Computed values

| formula | space group | case | theory | remark | result |
|---|---|---|---|---|---|
| Sr2Ni2Si5Ge | Amm2 | - | MACE-MPA-0 (machine-learned potential) | - | ΔEf -0.5 eV/atom |
| B3 BeS | - | biaxially strained by +1.5% in the (110) plane | SevenNet-0+D3(BJ) (machine-learned potential) | - | E_strain 3.838 meV/atom; average in-plane stress (tensile positive) 2.908 GPa |
| BaSrO4 | Cmmm | +1% biaxial strain in the (100) plane | LDA | - | lowest zone-centre optic mode frequency (negative when imaginary) -118.9 1/cm; orientationally averaged electronic relative permittivity εr,∞ 3.551; zero-frequency electronic refractive index (directional average) 1.885 |
| potassium rubidium sodium sulfide KRbNa2S2 | P4mm | - | r2SCAN | doubtful | directional harmonic mean hole mass ⟨1/mh*⟩⁻¹ 1.519 mₑ |